First-principles data

Q: What does DFT (PBEsol) give for Ge at the Al position in AlAgPdHf (F-43m, No. 216) (site fraction 1/8)?
A: The substitution energy E_sub is 0.6 eV.

Task: estimate the BLYP result for Mn at the Co position (site 3 of 3) in Al6CuCo5 (Cmmm, No. 65) (20% Mn doping).
Answer: DOS within ~0.4 eV of EF 0.549 states/eV per atom, net spin magnetic moment per cell 0.001 μ_B and largest atomic spin magnetic moment 0.002 μ_B

Task: estimate the DFT (LDA) result for Fe2Pd3Pt3 (Fmmm) (remark: not the ground state).
Answer: DOS within ~0.4 eV of EF 1.117 states/eV per atom, spin polarization ratio near the Fermi energy -42.99 %, modulus of rigidity (Hill average) 95.14 GPa, Hill Young's modulus EH 253.1 GPa, largest atomic spin magnetic moment 3.152 μ_B and magnetocrystalline anisotropy per atom (positive favours an easy axis over an easy plane) -0.295 meV per atom

Q: What does hybrid DFT (HSE06) give for CuAl2(010) surface (P21/m, No. 11) (slab thickness = 5.6 Å)?
A: The calculated E_gap is 0.0 eV.
In experiments on bulk CuAl2 (CuAl2 type, I4/mcm), the band gap is 0 eV (a metal, no gap).

Task: estimate the hybrid DFT (HSE06) result for ScNaS2(11-20) surface (R-3m, No. 166) (slab thickness = 7.4 Å).
Answer: calculated min. direct gap 3.183 eV

Task: estimate the DD-r2SCANH result for SnMnLi2Se4 (I-4, No. 82).
Answer: calculated max. energy gap near EF 2.854 eV, calculated energy gap between occupied and unoccupied states 2.854 eV and largest atomic spin magnetic moment 4.517 μ_B
In the lab, SnMnLi2Se4 (orthorhombic) shows a band gap of 2.03 eV.

Task: estimate the DFT (LDA) result for HfRuNiZn (Pmmm) (remark: doubtful: it includes the strain energy of another functional's geometry).
Answer: formation energy -0.5 eV atom⁻¹

Q: What does DFT (r2SCAN) give for Sn at the Al position in Al2Co2Ti (I4/mmm, No. 139) (site fraction 1/10)?
A: The DOS within ~0.4 eV of EF is 0.781 states/eV per atom, the spin polarization ratio near the Fermi energy is -37.48 %, the net spin magnetic moment per cell is 15.94 μ_B and the largest atomic spin magnetic moment is 1.631 μ_B.

Q: What does WC give for Sr3CaGe2O8 (Amm2)?
A: The calculated E_gap is 2.8 eV.

Task: estimate the DFT (r2SCAN) result for a neutral Mn-on-Ca antisite in a sheet of MnCa2Br6 (supercell of 27 atoms).
Answer: electron affinity χ 3.7 eV

Task: estimate the DFT (PBEsol) result for Mg4Ca3(0001) surface (P63/m, No. 176) (slab thickness = 13.6 Å).
Answer: DOS within ~0.2 eV of EF 0.886 states/eV per atom

Q: What does DFT (PBEsol) give for a (001) film of LaPdIn2 (about 11 Å thick, with Cd for the outermost In)?
A: The work function Φ is 3.9 eV.

Task: estimate the hybrid DFT (HSE06) result for Zn2Pd3AgCa4 (C2, No. 5).
Answer: formation energy -0.6 eV atom⁻¹

Task: estimate the DFT (LDA) result for Ag4Zn4Al3GaTe12 (P1) (remark: doubtful: it includes the strain energy of another functional's geometry).
Answer: ΔE_mix vs. Cm AgZnGaTe3 and Cm AgZnAlTe3 0.419 meV per atom

Task: estimate the PBEsol+DMFT result for Pd2HfP2 (P-3m1, No. 164).
Answer: max. long-lived d moment (PM state) 0.042 μ_B, max. d-shell μ_inst 0.802 μ_B and mass enhancement m*/m 1.027

Q: What does DFT (LDA) give for a (11-20) film of NiSn (about 14 Å thick, with Al for the outermost Sn)?
A: The work function Φ is 4.3 eV.

Task: estimate the DFT (PBEsol) result for SrCaAg2As2 (P-3m1).
Answer: wavenumber of the lowest-lying optical phonon at the Brillouin zone centre (negative if imaginary) 10.58 cm^-1

Task: estimate the WC result for Na at the Zn position in chalcopyrite-type ZnSiP2 (site fraction 1/8).
Answer: net spin magnetic moment per cell 1 μ_B and largest atomic spin magnetic moment 0.078 μ_B

Task: estimate the DFT (r2SCAN) result for a neutral Cu vacancy in BiCu6O8 (Fm-3m, No. 225) (supercell of 30 atoms).
Answer: mean outward NN displacement Δr around the defect 0.248 Å and maximum change in position of a host atom 0.252 Å

Task: estimate the PET-OMat-S (machine-learned potential) result for CaRhBi2 (P4/nmm).
Answer: V/N 26 A^3/atom

Task: estimate the hybrid DFT (HSE06) result for PtLa (Fm-3m, No. 225).
Answer: DOS within ~0.2 eV of EF 0.462 states/eV per atom and mean Fermi velocity ⟨vF⟩ 8.021 10⁵ m/s

Task: estimate the DSH result for CsPH (P1, No. 1).
Answer: calculated max. energy gap near EF 4.059 eV and calculated energy gap between occupied and unoccupied states 4.059 eV

Q: What does DFT (PBEsol) give for GaMoO3 (C2/c, No. 15) (remark: not the ground state)?
A: The V/N is 13 A^3/atom.

Task: estimate the hybrid DFT (HSE06) result for a neutral P vacancy (site 2 of 2) in In6P2As3Sb (P1) (24-atom cell, from the pure elements) (remark: doubtful: it includes the strain energy of another functional's geometry).
Answer: ΔEf 2.5 eV